Simulation summary

CuGePS (#160) by DFT-HSE06 → calculated lowest direct band-gap energy E<sub>dir</sub> 0.651 eV, Hill shear modulus 46.42 GPa, E<sub>VRH</sub> 117.6 GPa, single-crystal elastic constant C11 150.1 GPa, single-crystal elastic constant C12 52.88 GPa, single-crystal elastic constant C13 44.32 GPa
TaZn<sub>2</sub> intermetallic (#139) by DFT-PBEsol → average volume per atom 14.8 Å^3/atom